First-principles data

compound, space group, method, remark, atomic volume [Å³ per atom]
MnV3Cr3Ru, Pmmm, HSE, "doubtful: a missing or small moment may come from starting with too little spin, or none", 12
BaGa, I4/mmm, GGA-PBEsol, -, 31